{"compound": "gas-phase proton-transfer reaction TaI5 + CH3SH → Ta(CH3S)I4 + HI", "method": "ωB97X-D3(BJ)", "length of the first reactant's tantalum–iodine bond undergoing reaction [angstrom]": 2.61, "Mayer bond order of the first reactant's reacting tantalum–iodine bond": 1.26, "Ta partial charge in the first reactant (Hirshfeld scheme) [e]": 0.34, "reacting H-S bond distance in reactant 2 [angstrom]": 1.34, "H-S Mayer BO (reacting bond, reactant 2)": 0.98}
{"compound": "gas-phase ligand exchange between TaI5 and SiH(CH3)3 to form TaHI4 and SiI(CH3)3", "method": "ωB97X-D3(BJ)", "length of the first reactant's tantalum–iodine bond undergoing reaction [angstrom]": 2.61, "Mayer bond order of the first reactant's reacting tantalum–iodine bond": 1.26, "Ta partial charge in the first reactant (Hirshfeld scheme) [e]": 0.34, "reacting Si-H bond distance in reactant 2 [angstrom]": 1.49, "Si-H Mayer BO (reacting bond, reactant 2)": 0.94, "Hirshfeld atomic charge q(Si) in the second reactant [e]": 0.36}